Calculated properties

According to DFT-PBEsol, Cs2CuAsCl6 (Fm-3m, No. 225) has an energy of formation of -1.4 eV/atom.

At the r2SCAN+rVV10 level, TiPtS2Se2 (P2/m, No. 10) (remark: doubtful: it includes the strain energy of another functional's geometry) shows an energy of formation of -0.9 eV/atom.